Simulation summary

compound	system	theory	remark	result
bare NiAl(110)	reaction BuSH → SBu* + H* (by S-H scission; BuSH = butanethiol), 0.92 nm² cell, gas at 10 Pa	transition-state theory on r2SCAN+rVV10	this method missed its lab check on sticking probabilities; an unconfirmed saddle; with estimated vibrations	Arrhenius activation energy at 250 °C, relative to the adsorbed state 0.23 eV; log10(A / s⁻¹) for the reaction from the adsorbed state at 250 °C 12.9; log10 of the rate constant from the adsorbed state in s⁻¹ at 250 °C 10.7; lg(k$_{rev}$/s⁻¹), T = 250 °C 0.3; log10 γ (γ = reaction probability per collision) at 250 °C 0.0
wz-CoO(0001) with 5.7 bridging OH nm⁻², as a model of the native oxide on cobalt	reaction Ru(EtCp)2 → C14H17Ru* + H* (by C-H scission, and then H2O leaves to the gas; Ru(EtCp)2 = bis(ethylcyclopentadienyl)ruthenium) at a full inhibitor layer of 3-hexyne (bound by hexyne + H* → C6H11*; 2.8 per nm²), 1.40 nm² periodic slab model	r2SCAN+rVV10	not checked against measurements; from a constrained structure, not a true saddle; the highest top is that of the by-product's leaving; the true top may be higher	E$_{TS}$ − E(separated reactants) 2.16 eV; activation barrier relative to the adsorbed state 2.83 eV; energy of an earlier top, at which the bonds change (relative to the separated reactants) 1.94 eV